{"formula": "orthorhombic titanium chromium nitride (Ti2CrN3)", "sg": "#71", "xc": "GGA-PBEsol", "electronic density of states near the Fermi level (within about 0.2 eV) [states/eV per atom]": 0.367, "spin polarisation near the Fermi level [%]": -19.95, "maximum local spin moment [Bohr magnetons]": 2.033}
{"formula": "hexagonal scandium gold germanide (ScAuGe)", "sg": "#186", "case": "(11-20) facet, 6.5 Å slab", "xc": "GGA-PBEsol", "electronic density of states near the Fermi level (within about 0.2 eV) [states/eV per atom]": 0.754}
{"formula": "cubic Pd-Al compound PdAl2", "sg": "#225", "case": "(111) facet, 13.7 Å slab", "xc": "GGA-PBE", "electronic density of states near the Fermi level (within about 0.2 eV) [states/eV per atom]": 0.409}
{"formula": "monoclinic Ni2P2S3Te3", "sg": "#8", "xc": "LDA", "remark": "doubtful", "electronic density of states near the Fermi level (within about 0.2 eV) [states/eV per atom]": 0.389}
{"formula": "tetragonal In-Bi compound InBi", "sg": "#129", "case": "(001) facet, 10.0 Å slab", "xc": "GGA-PBE", "remark": "doubtful", "electronic density of states near the Fermi level (within about 0.2 eV) [states/eV per atom]": 0.346}
{"formula": "tetragonal tin copper oxide (SnCuO2)", "sg": "#99", "case": "nanosheet, 2 layers thick", "xc": "PBE+D3(BJ)+U", "remark": "doubtful: the k-mesh, or the interpolation on it, may be too coarse", "electronic density of states near the Fermi level (within about 0.2 eV) [states/eV per atom]": 0.367}
{"formula": "trigonal SnSTe", "sg": "#156", "case": "nanosheet, number of layers: 1", "xc": "r²SCAN", "electronic density of states near the Fermi level (within about 0.2 eV) [states/eV per atom]": 0.299}
{"formula": "bcc W", "case": "(311) facet, 6.7 Å slab", "xc": "GGA-PBE", "electronic density of states near the Fermi level (within about 0.2 eV) [states/eV per atom]": 0.930}
{"formula": "cubic ruthenium cobalt zinc germanide (RuCoZnGe)", "sg": "#216", "xc": "GGA-PBE", "remark": "doubtful", "electronic density of states near the Fermi level (within about 0.2 eV) [states/eV per atom]": 0.397}
{"formula": "TaMoN", "sg": "P4/nmm", "xc": "WC", "electronic density of states near the Fermi level (within about 0.2 eV) [states/eV per atom]": 0.250}
{"formula": "alpha-Ti2O3", "case": "(0001) facet, 4.6 Å slab", "xc": "GGA-PBE", "electronic density of states near the Fermi level (within about 0.2 eV) [states/eV per atom]": 0.634}
{"formula": "Pt-In compound PtIn2", "case": "(111)-oriented film, ~15 Å thick, outermost In replaced by Al", "xc": "GGA-PBE", "electronic density of states near the Fermi level (within about 0.2 eV) [states/eV per atom]": 0.406}
{"formula": "L12 Cu3Au", "xc": "optB86b-vdW", "electronic density of states near the Fermi level (within about 0.2 eV) [states/eV per atom]": 0.297, "Fermi velocity averaged over the Fermi surface [10⁵ m/s]": 8.634}
{"formula": "TaMo4", "case": "(0001) film, about 14 Å thick ({111} on the underlying cubic axes)", "xc": "GGA-PBEsol", "electronic density of states near the Fermi level (within about 0.2 eV) [states/eV per atom]": 0.726}
{"formula": "pyrite-type IrO2", "case": "(001) facet, 9.7 Å slab", "xc": "GGA-PBE", "electronic density of states near the Fermi level (within about 0.2 eV) [states/eV per atom]": 0.743}
{"formula": "tetragonal platinum palladium silicide (PtPdSi)", "sg": "#119", "case": "(100) facet, 8.1 Å slab", "xc": "GGA-PBE", "electronic density of states near the Fermi level (within about 0.2 eV) [states/eV per atom]": 0.443}
{"formula": "FeNi2", "sg": "I4/mmm", "case": "(110) surface, 8.9 Å film", "xc": "GGA-PBE", "electronic density of states near the Fermi level (within about 0.2 eV) [states/eV per atom]": 0.952, "maximum local spin moment [Bohr magnetons]": 3.002}
{"formula": "orthorhombic vanadium rhodium cobalt germanide (V2RhCoGe2)", "sg": "#31", "case": "(100) facet, 5.6 Å slab", "xc": "vdW-DF-cx", "electronic density of states near the Fermi level (within about 0.2 eV) [states/eV per atom]": 1.015}
{"formula": "rutile WO2", "sg": "P42/mnm", "case": "(001) surface, 6.7 Å film", "xc": "GGA-PBE", "electronic density of states near the Fermi level (within about 0.2 eV) [states/eV per atom]": 0.164}
{"formula": "CaC2-type LuC2", "sg": "I4/mmm", "case": "(100) surface, 8.8 Å film", "xc": "GGA-PBEsol", "electronic density of states near the Fermi level (within about 0.2 eV) [states/eV per atom]": 0.301}
{"formula": "L10 NiCu", "case": "(101) facet, 8.0 Å slab", "xc": "LDA", "remark": "doubtful", "electronic density of states near the Fermi level (within about 0.2 eV) [states/eV per atom]": 1.216}
{"formula": "monoclinic Cu-Al compound Cu3Al4", "sg": "#12", "case": "(100) facet, 4.3 Å slab", "xc": "r²SCAN", "electronic density of states near the Fermi level (within about 0.2 eV) [states/eV per atom]": 0.334}
{"formula": "hexagonal hafnium silicide (HfSi)", "sg": "#194", "case": "(10-10) facet, 15.9 Å slab", "xc": "PW91", "electronic density of states near the Fermi level (within about 0.2 eV) [states/eV per atom]": 0.264}
{"formula": "cubic Ti-Co-Hg compound TiCo2Hg", "sg": "#225", "case": "(110) facet, 4.3 Å slab", "xc": "GGA-PBE", "electronic density of states near the Fermi level (within about 0.2 eV) [states/eV per atom]": 1.097}
{"formula": "rutile VO2", "case": "(100) facet, 4.6 Å slab", "xc": "GGA-PBE", "electronic density of states near the Fermi level (within about 0.2 eV) [states/eV per atom]": 0.412, "spin polarisation near the Fermi level [%]": 99.56, "maximum local spin moment [Bohr magnetons]": 1.040}
{"formula": "tetragonal Zr2CO", "sg": "#123", "case": "(110) facet, 9.2 Å slab", "xc": "r²SCAN", "electronic density of states near the Fermi level (within about 0.2 eV) [states/eV per atom]": 0.391}
{"formula": "cubic Ta-Ru compound TaRu3", "sg": "#221", "case": "(111) facet, 6.7 Å slab", "xc": "r²SCAN", "electronic density of states near the Fermi level (within about 0.2 eV) [states/eV per atom]": 1.100}
{"formula": "hcp Ru", "sg": "#194", "case": "(11-20) facet, 4.1 Å slab", "xc": "GGA-PBEsol", "electronic density of states near the Fermi level (within about 0.2 eV) [states/eV per atom]": 1.522}
{"formula": "rock-salt ZrN", "sg": "Fm-3m", "case": "(001) surface, 9.1 Å film", "xc": "r²SCAN+SOC", "electronic density of states near the Fermi level (within about 0.2 eV) [states/eV per atom]": 0.467}
{"formula": "orthorhombic CoP", "case": "(100) facet, 10.0 Å slab", "xc": "vdW-DF2", "electronic density of states near the Fermi level (within about 0.2 eV) [states/eV per atom]": 0.729}
{"formula": "MoC", "sg": "F-43m", "xc": "GGA-PBEsol", "electronic density of states near the Fermi level (within about 0.2 eV) [states/eV per atom]": 0.592, "Fermi velocity averaged over the Fermi surface [10⁵ m/s]": 3.836}
{"formula": "orthorhombic titanium silicide (TiSi)", "sg": "#65", "case": "(010) facet, 4.1 Å slab", "xc": "GGA-PBE", "electronic density of states near the Fermi level (within about 0.2 eV) [states/eV per atom]": 0.511}